formula, space group, functional, bulk modulus [GPa]
Cd(OH)F, "P2_12_12_1, no. 19", DFT-r2SCAN, 87
YCrTeO6, "P-31c, no. 163", DFT-r2SCAN, 162
BaMgTe2, "Pnma, no. 62", DFT-r2SCAN, 30
Lu2RuAl, "Amm2, no. 38", DFT-r2SCAN, 84
NiV2O6, "C2/m, no. 12", r²SCAN+U, 64
MgZn4Al10O20, R3m, DFT-r2SCAN, 205
PoO2, "Pbca, no. 61", DFT-r2SCAN, 34
Pd11Au2Hg2InSb2, "Cmmm, no. 65", DFT-r2SCAN, 142
YMgAlSiO6, "Ibca, no. 73", DFT-r2SCAN, 171
MgNiIr, "Cmcm, no. 63", DFT-r2SCAN, 172
Ti3TaNi12, "Im-3m, no. 229", DFT-r2SCAN, 219
V2O4(SeO3), "P2_12_12_1, no. 19", DFT-r2SCAN, 26